First-principles data

Compound & System & Method & Remark & Quadrupole coupling C_Q of ¹⁷O [MHz] & Field-gradient asymmetry η \\
\hline
amorphous InGaZnO4 & O atom (bonded to 2 Ga and 1 Zn; 3.77 Å from the defect) at interstitial H (charge -1; as a hydroxyl; nearest metals Zn at 2.4 Å, Ga at 2.6 Å, In at 2.6 Å, In at 2.9 Å and Zn at 3.2 Å) & DFT-r2SCAN & such values missed their lab check; a learned potential made the glass; it may ionize in a larger cell; metals trap two of the electrons, and in HSE06 such forms are almost never as stable as charge +1; includes a lasting rearrangement of the glass & 3.22 & 0.20 \\